Calculated properties

L12 CuAu3(111)/orthorhombic BaPdS2(110) interface by r2SCAN+rVV10 (remark: this method failed a lab check: work of separation) => work of separation 0.72 J/m²
Fm-3m K2Se(110) on F-43m AlP(110) by r2SCAN+rVV10 => work of separation 0.77 J/m², shortest distance across 2.42 Å, interface dipole -2.54 eV